Calculated properties

| formula | space group | theory | result | expt. |
|---|---|---|---|---|
| pyrochlore Tl2Mn2O7 | - | r2SCAN+U | net magnetic moment μ 0.55 μB/atom | saturation moment per atom = 0.498 μB (pyrochlore) |
| Si: the Si(001) surface with 1 As, 1 P and 3 H added, structure 8e0396 | - | DFT-r2SCAN | net change in energy since the start -0.42 eV | - |
| CaAs2O6 | P-31m | DFT-r2SCAN | density 4.59 g/cc; formation energy with respect to competing phases -78 meV/atom; E_coh 4.70 eV per atom | - |
| Zn-doped GaP (10^17 cm⁻³) grown at 900 °C with an anion share of 0 | - | VASP (PBEsol with hybrid band edges) | log10 of the hole concentration in cm⁻³ 16.97; acceptor energy level 0.0451 eV; chemical-potential supersaturation -0.768 eV | - |
| Hg3MoO6 | R-3 | r2SCAN+rVV10 | net magnetic moment μ 0.00 μB/atom | - |
| Cu Σ5(210) with Y | - | Our DFT code (PBE) | work of separation (WoS) 2.45 J/m2; energy of segregation -1.58 eV per solute; Rice–Wang embrittling potency -0.269 eV per solute; segregation energy of the most weakly bound solute -1.58 eV | - |
| BaHF | Pnma | DFT-r2SCAN | enthalpy of formation -2.42 eV per atom | - |
| PaPt | Pm-3m | DFT-PBE | enthalpy of formation -0.74 eV per atom | - |
| KAlSe2 | I-42d | DD-RSH-CAM with spin-orbit coupling | calculated E_gap 4.57 eV | - |
| Li2ZnS2 | Fdd2 | DFT-r2SCAN | enthalpy of formation -1.25 eV per atom | - |
| TlYO2(NO3)2 | P2/c | G0W0@r2SCAN | bandgap calculated with G0W0 3.26 eV | - |
| Rh/Ir(111) at +2% strain, 200 °C | - | RPBE harmonic vibrations | ν_M–CO (atop) 484 1/cm; C–O stretching frequency of atop CO 2018 1/cm | - |